wurtzite ZnO (P63mc), Cu on Zn's site next to F on O's site, charge +1, spin 1/2, about Cs symmetry, nucleus: Zn with 4 O at 1.96 to 2.00 Å, 3.1 Å from the atom with the most spin, mean of 2 alike by HSE06 hybrid DFT (remark: the isotropic part lacks core polarization) → a_iso(⁶⁷Zn) -1.77 MHz, ⁶⁷Zn dipolar hyperfine coupling T (A∥ = a_iso + 2T) -0.21 MHz
InGaZnO4 (P2/m), vanadium (V, which isn't a vacancy) on Ga's site, Ga and Zn ordered in rows, charge +1, spin 1/2, about Cs symmetry, nucleus: Zn with 4 O at 1.96 to 2.02 Å, 3.25 Å from the atom with the most spin, mean of 2 alike by HSE06 hybrid DFT (remark: the isotropic part lacks core polarization) → a_iso(⁶⁷Zn) 5.64 MHz, ⁶⁷Zn dipolar hyperfine coupling T (A∥ = a_iso + 2T) 0.25 MHz